{"compound": "orthorhombic H5NCl2", "space_group": "Imm2", "method": "HSE06+D3", "theoretical band gap [eV]": 6.80}
{"compound": "triclinic AgInP2Se5S", "space_group": "P1", "method": "LDA", "volume [Å³ per atom]": 23.2}
{"compound": "tetragonal Cd2SnGeP4", "space_group": "I-4", "system": "+1.2% biaxial strain in the (100) plane", "method": "OFR2", "volume [Å³ per atom]": 23.9}
{"compound": "monoclinic BaTaNbO6", "space_group": "Cm", "method": "HSE06", "theoretical band gap [eV]": 5.17}